DFT results

Ba4SrGaAl5 (P-6m2), In substituting for Ga, 1 in 4
functional: PBEsol
average DOS within approximately ±0.4 eV of the Fermi level: 0.661 states/eV per atom

TiVAl2 (P4/mmm), (110) surface, 9.6 Å film
functional: HSEsol
average DOS within approximately ±0.2 eV of the Fermi level: 0.435 states/eV per atom

epsilon-Fe$_{5}$Al$_{8}$, substitutional Tl on the Al site (12-fold site), 1 in 16
functional: r2SCAN
substitution energy: 2.7 eV

Ge2Sn3C3 (Pm)
functional: PBEsol+D3(BJ)
average DOS within approximately ±0.4 eV of the Fermi level: 0.085 states/eV per atom

wurtz-stannite MgCu$_{2}$SiSe$_{4}$, substitutional Pb on the Si site, 1 in 4
functional: HSE06
theoretical widest band gap in the vicinity of the Fermi level: 1.190 eV
theoretical energy of the lowest unoccupied state relative to the highest occupied state: 1.190 eV

Cs2PtF6 (P-3m1), (11-20) surface, 9.3 Å film
functional: TASK
VBM depth below vacuum: 6.2 eV

monoclinic NaAlP$_{2}$Se$_{6}$ (No. 5)
functional: vdW-DF3-opt2
remark: doubtful: it includes the strain energy of another functional's geometry
E$_{form}$: -0.5 eV/atom

monoclinic Pd$_{5}$Al$_{2}$(001) surface (No. 15), 10.7 Å film
functional: r²SCAN+SOC
theoretical band gap: 0.0 eV

orthorhombic Pb$_{3}$CdTe$_{4}$ (No. 65)
functional: TASK
remark: doubtful: the gap is so narrow that the bands may be inverted
effective mass of electrons: 0.18 m0

cubic Hg$_{3}$S$_{2}$F$_{2}$ (No. 199), substitutional O on the F site, 12.5% O
functional: LDA+SOC
total magnetization of the cell: 0.991 μB
highest spin magnetic moment among all atomic sites: 0.402 μB
largest orbital moment magnitude on any atom: 0.116 μB

monoclinic Al$_{6}$N$_{2}$P$_{3}$As (No. 8)
functional: PBEsol
remark: doubtful: the gap is so narrow that the bands may be inverted
orientationally averaged effective hole mass (harmonic average): 0.334 m0

zinc telluride, substitutional Ir on the Zn site, 1 in 16
functional: LDA
total magnetization of the cell: 2.99 μB
highest spin magnetic moment among all atomic sites: 1.648 μB

rhombohedral SrB$_{2}$MnO$_{6}$ (No. 148)
functional: r2SCAN
highest spin magnetic moment among all atomic sites: 2.671 μB

orthorhombic Ta$_{5}$WMo$_{6}$ (No. 71), neutral Ta vacancy (site 1 of 3), 24-atom cell
functional: r2SCAN
average DOS within approximately ±0.4 eV of the Fermi level: 0.697 states/eV per atom

monoclinic Mg$_{11}$ScB$_{4}$N$_{12}$ (No. 8), far pair
functional: LDA
remark: doubtful: it includes the strain energy of another functional's geometry
pair interaction energy E$_{int}$ (negative values indicate attraction): -0.064 eV

monoclinic Pd$_{2}$Au$_{6}$Al(100) surface (No. 12), 14.1 Å film
functional: HSE06
theoretical band gap: 0.0 eV

TaSn3S6Se2, neutral Sn vacancy (next to 6 S) in a sheet, 36-atom cell
functional: WC
remark: doubtful
workfunction: 6.0 eV

D022 tantalum trialuminide, substitutional In on the Al site (site 2 of 2), 1 in 27
functional: PBEsol
average DOS within approximately ±0.4 eV of the Fermi level: 0.196 states/eV per atom

tetragonal LaPdSb$_{2}$(100) surface (No. 129), 9.0 Å film
functional: optB88-vdW
workfunction: 3.9 eV

tetragonal MgYSc$_{4}$ (No. 123)
functional: SG4
average DOS within approximately ±0.4 eV of the Fermi level: 1.635 states/eV per atom

rhombohedral Sc$_{2}$C$_{3}$N$_{6}$ (No. 155)
functional: PET-OMAD-S (machine-learned potential)
G$_{VRH}$: 34.34 GPa
VRH Young's modulus: 91.61 GPa
c$_{11}$: 99.69 GPa
c$_{12}$: 52.36 GPa
c$_{13}$: 85.89 GPa
c$_{33}$: 328.4 GPa

K2NiF4-type strontium orthotitanate(100) surface, 7.7 Å film
functional: r2SCAN
surface energy: 1.1 J/m²

rhombohedral Ba$_{2}$Pd$_{6}$CuP (No. 166)
functional: PBEsol
remark: without LO-TO splitting
maximum zone-center phonon frequency (no LO-TO splitting): 416 cm-1

monoclinic Pb$_{3}$Sn$_{2}$HgTe$_{6}$ (No. 6), substitutional Al on the Pb site (site 2 of 3), 1 in 6
functional: r²SCAN+rVV10
substitution energy: 0.4 eV

orthorhombic Zn$_{2}$HfO$_{4}$(010) surface (No. 55), 14.4 Å film
functional: TASK
theoretical band gap: 4.3 eV

monoclinic tungsten trioxide (No. 14), substitutional Re on the W site (site 1 of 2), 1 in 8
functional: HSE06
theoretical energy of the lowest unoccupied state relative to the highest occupied state: 0.000 eV

ScCo2ZnGe2 (P-3m1), Al substituting for Co, 1 in 12
functional: r2SCAN
lattice parameter a: 3.995 angstrom
cell parameter along the c axis: 6.294 angstrom
mean distance between the dopant and its 7 nearest neighbours: 2.566 angstrom
ΔV$_{atom}$/V$_{atom}$: 1.451 %

VB3 (C2/m), (001) surface, 5.5 Å film
functional: PBEsol
workfunction: 4.5 eV

monoclinic V$_{4}$SiSb$_{2}$ (No. 15), substitutional Ga on the Si site, 1 in 4
functional: PET-MAD-S 1.6 (machine-learned potential)
substitution energy: 1.2 eV

Ca2Ir4ZnGa3 (P-4m2)
functional: HSE06
average DOS within approximately ±0.4 eV of the Fermi level: 0.276 states/eV per atom
G$_{VRH}$: 28.81 GPa
VRH Young's modulus: 80.28 GPa
c$_{11}$: 158.3 GPa
c$_{12}$: 85.27 GPa
c$_{13}$: 128.6 GPa

monoclinic Nb$_{2}$IrS$_{6}$ (No. 12), ultrathin sheet, 1 layer
functional: rMS-RPBEl
average DOS within approximately ±0.2 eV of the Fermi level: 0.150 states/eV per atom

hexagonal Co$_{3}$Si (No. 194), substitutional Ir on the Si site, 1 in 6
functional: r2SCAN
average DOS within approximately ±0.4 eV of the Fermi level: 1.195 states/eV per atom